{"formula": "WO(P₂O₇)", "sg": "P2₁/c, monoclinic", "xc": "r2SCAN", "number of electrons in occupied 5d states per W atom": 3.1, "mean energy of the filled tungsten 5d states measured from the valence band edge [eV]": -4.63, "number of electrons in occupied 3p states per P atom": 1.1, "mean energy of the filled phosphorus 3p states measured from the valence band edge [eV]": -5.57, "number of electrons in occupied 2p states per O atom": 4.9, "mean energy of the filled oxygen 2p states measured from the valence band edge [eV]": -3.09}